Calculated properties

Crystal & Case & Functional & Remark & Result \\
\hline
a free-standing (010) film of 6 cation layers cut from monoclinic (P21/c) ZrO2 & with 1 × (O replaced by 2 Cl) on each face per 27 Å² cell & r2SCAN+rVV10 & not checked against measurements & average cation Bader charge in cation layer 1 from the surface (averaged over both surfaces) 2.55 e; average cation Bader charge in cation layer 2 from the surface (averaged over both surfaces) 2.67 e; average cation Bader charge in cation layer 3 from the surface (averaged over both surfaces) 2.67 e \\
freestanding (001)-oriented antipolar Pbca HfO$_{2}$ thin film with a thickness of 6 cation layers & indexed on a 10.0 × 5.2 × 5.0 Å cell, bare & r2SCAN+rVV10 & not checked against measurements & average cation Bader charge in cation layer 1 from the surface (averaged over both surfaces) 2.59 e; average cation Bader charge in cation layer 2 from the surface (averaged over both surfaces) 2.64 e; average cation Bader charge in cation layer 3 from the surface (averaged over both surfaces) 2.66 e \\
a free-standing (011) film of 8 cation layers cut from monoclinic (P21/c) Hf0.5Zr0.5O2 & Hf and Zr in alternate planes, bare & r2SCAN+rVV10 & not checked against measurements & average cation Bader charge in cation layer 1 from the surface (averaged over both surfaces) 2.59 e; average cation Bader charge in cation layer 2 from the surface (averaged over both surfaces) 2.65 e; average cation Bader charge in cation layer 3 from the surface (averaged over both surfaces) 2.66 e; average cation Bader charge in cation layer 4 from the surface (averaged over both surfaces) 2.66 e \\
freestanding (110)-oriented cubic fluorite CeO$_{2}$ (Fm-3m) film 8 cation layers thick & with 2 × (O replaced by 2 F) on each face per 42 Å² cell & r2SCAN+rVV10 & not checked against measurements & average cation Bader charge in cation layer 1 from the surface (averaged over both surfaces) 2.46 e; average cation Bader charge in cation layer 2 from the surface (averaged over both surfaces) 2.40 e; average cation Bader charge in cation layer 3 from the surface (averaged over both surfaces) 2.38 e; average cation Bader charge in cation layer 4 from the surface (averaged over both surfaces) 2.38 e \\
a free-standing (11-20) film of 10 cation layers cut from wurtzite (P63mc) GaN & with 1 NH3 taken up on each face per 29 Å² cell & r2SCAN+rVV10 & not checked against measurements & average cation Bader charge in cation layer 1 from the surface (averaged over both surfaces) 1.58 e; average cation Bader charge in cation layer 2 from the surface (averaged over both surfaces) 1.63 e; average cation Bader charge in cation layer 3 from the surface (averaged over both surfaces) 1.62 e; average cation Bader charge in cation layer 4 from the surface (averaged over both surfaces) 1.62 e; average cation Bader charge in cation layer 5 from the surface (averaged over both surfaces) 1.62 e \\
free-standing brookite TiO$_{2}$(001) slab with 5 cation layers & indexed on a 9.2 × 5.4 × 5.1 Å cell, bare & r2SCAN+rVV10 & not checked against measurements & average cation Bader charge in cation layer 1 from the surface (averaged over both surfaces) 2.24 e; average cation Bader charge in cation layer 2 from the surface (averaged over both surfaces) 2.34 e; average cation Bader charge in cation layer 3 from the surface (averaged over both surfaces) 2.35 e \\
freestanding (0001)-oriented film of wurtzite AlN (P63mc, 2 cation layers thick) & 2×2 cell, with 3 × (OH⁻ added on the positive face and H⁺ added on the negative face) per 33 Å² cell, faces named by its polarization as cut & r2SCAN+rVV10 & not checked against measurements; the film left that phase as it relaxed, and what it became depends on the search; the phase may yet survive in DFT & ⟨q$_{Bader}$⟩ of cations in cation layer 1 (numbered from the surface that P points to) 2.44 e; ⟨q$_{Bader}$⟩ of cations in cation layer 2 (numbered from the surface that P points to) 2.42 e \\